First-principles data

## reaction Mo((CH3)3CN)2(N(CH3)2)2(g) + 12 HCOOH(g) → Mo(s) + 24 CO(g) + 27 H2(g) + 2 N2(g)
RPBE//rev-vdW-DF2 results
remark: this method missed its lab check, putting depositions too far uphill
ΔE$_{el}$ for the reaction: 29.84 eV
Gibbs free energy of reaction at 200 °C and 1 bar partial pressure of each gas: -2.86 eV
Gibbs free energy of reaction at 300 °C and 1 bar partial pressure of each gas: -8.27 eV
Gibbs free energy of reaction at 400 °C and 1 bar partial pressure of each gas: -13.71 eV